DFT results

C3H10NO5P [P21/c] | HSE06 | theoretical direct band gap 6.74 eV | theoretical band gap including spin-orbit coupling 6.72 eV
PbZr3O7 [P2_1/m] | HSE06 | theoretical direct band gap 4.57 eV | theoretical band gap including spin-orbit coupling 3.97 eV | theoretical min. direct gap (incl. SOC) 4.29 eV
Ni2IrSi [Fmmm] | r2SCAN | stiffness matrix element C44 99.8 GPa | stiffness matrix element C55 128 GPa | stiffness matrix element C66 111 GPa
Gd2GeO4(CO3) [P-1] | r²SCAN shifted to the HSE06 gap | n at 589 nm along the indicatrix axis 11° from the crystallographic c axis 1.79 | principal refractive index at 589 nm (25° from b) 1.85 | real part of the refractive index at 589 nm with the electric field 38° off the a axis 1.87
NbAuZn4 [P6/mmm] | r2SCAN | unsigned quadrupole coupling constant (QCC) of Zn 17.7 MHz | highest-frequency Zn NQR line 5.32 MHz
LaRuPN [P4/nmm] | r2SCAN | shear modulus G 97.8 GPa | Young's modulus (Y) 248 GPa | Poisson's ratio (μ) 0.27 | density 7.43 g/cm³ | bulk modulus 177 GPa | universal anisotropy factor AU 0.18
LaAg2Bi2 [Cmcm] | r²SCAN+rVV10 | Re εr at 633 nm wavelength 2.6 | imaginary part of the relative permittivity at 633 nm 18
Tl2Po5 [C2/m] | r²SCAN+rVV10 | formation energy per atom -0.1 eV/atom
CsK2F3 [P-3m1] | r2SCAN | volume 21 Å³ per atom
Ag3Ga2Al4 [P-1] | r2SCAN | reflectivity at 450 nm 76 % | reflectivity at 550 nm 78 % | reflectivity at 633 nm 80 % | reflectivity at 650 nm 80 %
YbNiIr [Imma] | r2SCAN | 5d-projected local density of states at the Fermi level per eV per ytterbium atom 0.28 | 4f-projected local density of states at the Fermi level per eV per ytterbium atom 3.36 | 3d-projected local density of states at the Fermi level per eV per nickel atom 0.79 | 5d-projected local density of states at the Fermi level per eV per iridium atom 0.86
LaAg2InF8 [P2/m] | r2SCAN | E_above_hull 71 meV/atom | E_coh 4.36 eV/atom | density 5.87 g/cm³
HfZrAl2 [Amm2] | r2SCAN | Re εr at 633 nm wavelength 2.5 | imaginary part of the relative permittivity at 633 nm 17
C10H14DyN3O10 [P-1] | r²SCAN+rVV10 shifted to the HSE06 gap | principal refractive index at 589 nm (30° from b) 1.61 | real part of the refractive index at 589 nm with the electric field 34° off the a axis 1.72 | n at 589 nm along the indicatrix axis 6° from the crystallographic c axis 1.77
Ra3SrSn2O6 [P-3m1] | r²SCAN+SOC | VB spin splitting 0.00 meV | linear-in-k valence-band spin-splitting parameter 0.00 eV Å | energy separation of the spin-split conduction bands 0.00 meV | coefficient α of the linear-in-k spin splitting in the conduction band 0.00 eV Å
LaPdAl [Pnma] | r2SCAN | volume 22 Å³ per atom